Simulation summary

Compound, Space group, Theory, Result
Cr₂CoGeO₆, R3, r2SCAN+U, dNN(Ge–O) 1.86 Å; dNN(Cr–O) 1.96 Å; dNN(Co–O) 2.00 Å
ScTl₂NaI₆, R3, r2SCAN+rVV10, dNN(Sc–I) 2.88 Å; dNN(Na–I) 3.09 Å; dNN(Tl–I) 3.46 Å